DFT results

Ni7Ge (P-6m2), +3.6% biaxial strain in the (0001) plane / r2SCAN-L / DOS near EF (about ±0.2 eV): 1.506 states/eV per atom / spin polarization P close to the Fermi level: -69.54 % / maximum site-projected spin moment: 0.675 Bohr magnetons
CoMoGe (P6₃mc), pressurized to 6 GPa / mBEEF / DOS near EF (about ±0.2 eV): 0.960 states/eV per atom
B2 AlRh, (001)-plane biaxial strain: -0.75% / HSE06 / DOS near EF (about ±0.2 eV): 0.173 states/eV per atom / mean Fermi speed: 8.270 10⁵ m/s
CoSe₂ (C2/m), pressurized to 9 GPa / HSE06 / DOS near EF (about ±0.2 eV): 0.141 states/eV per atom
Sc₂O (P3̄m1) / r2SCAN+rVV10 / DOS near EF (about ±0.2 eV): 0.896 states/eV per atom / mean Fermi speed: 2.722 10⁵ m/s
Mo₂NbSe₂Te₄ (P3m1) / BEEF-vdW / DOS near EF (about ±0.2 eV): 0.562 states/eV per atom
Zr₆SiAs₂ (P6̄2m) / AM05 / DOS near EF (about ±0.2 eV): 0.364 states/eV per atom
BiAu₃ (Pmmn) / PBEsol / DOS near EF (about ±0.2 eV): 0.418 states/eV per atom
RuCo2Ni (Cm) / r²SCAN / DOS near EF (about ±0.2 eV): 1.021 states/eV per atom / mean Fermi speed: 2.845 10⁵ m/s / spin polarization P close to the Fermi level: -36.19 % / maximum site-projected spin moment: 1.934 Bohr magnetons
RhAl2Cu2 (P4/m), -1.5% biaxial strain in the (001) plane, other dimensions held / LDA (VWN) / DOS near EF (about ±0.2 eV): 0.402 states/eV per atom
ReV₂S₆ (Cm), +0.75% uniaxial strain parallel to [010] / LDA / DOS near EF (about ±0.2 eV): 0.427 states/eV per atom
HfNiGa (P-62m), +3% biaxial strain in the (0001) plane, other dimensions held / rev-vdW-DF2 / DOS near EF (about ±0.2 eV): 0.376 states/eV per atom
Pt₈Rh (I4/mmm), -1.5% uniaxial strain parallel to [001] / vdW-DF-cx / DOS near EF (about ±0.2 eV): 1.894 states/eV per atom
AgNi₈ (I4/mmm) / r²SCAN / DOS near EF (about ±0.2 eV): 1.310 states/eV per atom / spin polarization P close to the Fermi level: -78.28 % / maximum site-projected spin moment: 0.738 Bohr magnetons
AlW₆Nb (P4/mmm), (001)-plane biaxial strain: +0.8% / r²SCAN / DOS near EF (about ±0.2 eV): 0.725 states/eV per atom / strain energy per atom: 2.364 meV atom⁻¹ / direction-averaged in-plane stress σip (positive for tension): 2.968 GPa
Ni₃Pt₅Co₂ (C2/m), (001)-plane biaxial strain: +0.8% / PBEsol / DOS near EF (about ±0.2 eV): 1.271 states/eV per atom / spin polarization P close to the Fermi level: -56.40 % / maximum site-projected spin moment: 1.918 Bohr magnetons / strain energy per atom: 1.953 meV atom⁻¹ / direction-averaged in-plane stress σip (positive for tension): 3.109 GPa